First-principles data

transition-state theory with Eckart tunneling on PBE0-D3(BJ)//ωB97X-D3(BJ) run on the gas-phase protolysis Ni(Me-amd)2 + N2H4 → Ni(Me-amd)(NH2NH) + HMe-amd, HMe-amd: N,N'-dimethylacetamidine, Me-amd: N,N'-dimethylacetamidinate (remark: the same calculation in ωB97M-V missed its lab check on rates; overstated, as the saddle lies below the reactants) finished: log₁₀[k∞(100 °C)/(cm³ molec⁻¹ s⁻¹)] = -13.3, log₁₀[k∞(200 °C)/(cm³ molec⁻¹ s⁻¹)] = -12.1, log₁₀[k∞(300 °C)/(cm³ molec⁻¹ s⁻¹)] = -11.8, log₁₀[k∞(400 °C)/(cm³ molec⁻¹ s⁻¹)] = -12.1